Computed values

Task: estimate the optB88-vdW//rev-vdW-DF2 result for the reaction Ru(EtCp)(dmpd)* → Ru(cyclo[C(CHCH3)CHCHCHCH])(dmpd)* + H* on Ru(10-11) (dmpd: 2,4-dimethylpentadienyl) (remark: the same calculation in rev-vdW-DF2 missed its lab check).
Answer: activation barrier relative to the adsorbed reactant 0.50 eV and ETS relative to the gas-phase reactant -1.25 eV

Q: What does r2SCAN+rVV10//rev-vdW-DF2 give for loss of one H atom from adsorbed SiH2F2 to the surface, forming SiHF2* and H*, on Si-terminated NiSi2(111) (remark: the same calculation in rev-vdW-DF2 missed its lab check)?
A: The activation barrier relative to the adsorbed reactant is 0.61 eV and the ETS relative to the gas-phase reactant is 0.38 eV.

Task: estimate the optB88-vdW//rev-vdW-DF2 result for the elementary step cyclo[CH2CH2CH2CH2CH2CH2CHCH]* → cyclo[CH2CH2CH2CHCH2CH2CHCH]* + H* on the Rh(111) surface (remark: the same calculation in rev-vdW-DF2 missed its lab check).
Answer: activation barrier relative to the adsorbed reactant 0.95 eV and ETS relative to the gas-phase reactant -0.77 eV

Q: What does RPBE//rev-vdW-DF2 give for the reaction CHCC* → CH* + C2* on Si-terminated tetragonal MoSi2(112) (remark: the surface itself rearranges; a much lower path may exist)?
A: The activation barrier relative to the adsorbed reactant is 2.35 eV.

Task: estimate the r2SCAN+rVV10//rev-vdW-DF2 result for the reaction Ti(N(CH3)2)3(Cp)* → Ti(N(CH3)2)3* + (Cp)* on Si-terminated TiSi(210) (axes b < c < a) (remark: the same calculation in rev-vdW-DF2 missed its lab check).
Answer: activation barrier relative to the adsorbed reactant 0.75 eV and ETS relative to the gas-phase reactant -0.52 eV

Q: What does r2SCAN+rVV10//rev-vdW-DF2 give for the reaction SiF2I* → SiFI* + F* on Si-terminated ZrSi2(021) (axes c < a < b) (remark: the same calculation in rev-vdW-DF2 missed its lab check)?
A: The activation barrier relative to the adsorbed reactant is 1.11 eV.

Task: estimate the RPBE//rev-vdW-DF2 result for CH2CHCH_ads → CHCHCH_ads + H_ads on aluminum-terminated theta-phase CuAl2(001).
Answer: activation barrier relative to the adsorbed reactant 1.11 eV

Task: estimate the rev-vdW-DF2 result for the reaction Ta(HN(CH3)2)N* → TaN* + HN(CH3)2* on N-terminated ε-TaN(10-11) (remark: this method missed its lab check).
Answer: activation barrier relative to the adsorbed reactant 0.79 eV

Q: What does RPBE//rev-vdW-DF2 give for C2H2* dissociation to 2 CH* on Mo(321)?
A: The activation barrier relative to the adsorbed reactant is 1.46 eV and the ETS relative to the gas-phase reactant is -1.69 eV.

Task: estimate the r2SCAN+rVV10//rev-vdW-DF2 result for the dissociation AlH* → Al* + H* on Al/Co-terminated CoAl(110) (remark: the same calculation in rev-vdW-DF2 missed its lab check; the slab's lower magnetic state isn't used).
Answer: activation barrier relative to the adsorbed reactant 0.16 eV

Task: estimate the RPBE//rev-vdW-DF2 result for BH3(a) → BH2(a) + H(a) on the Ni(111) facet.
Answer: activation barrier relative to the adsorbed reactant 0.20 eV and ETS relative to the gas-phase reactant -1.45 eV

Task: estimate the rev-vdW-DF2 result for the reaction CH3NH* → CH2NH* + H* on N/Ti-terminated TiN(100) (remark: this method missed its lab check; the top lies below the separated reactants or products).
Answer: activation barrier relative to the adsorbed reactant 0.99 eV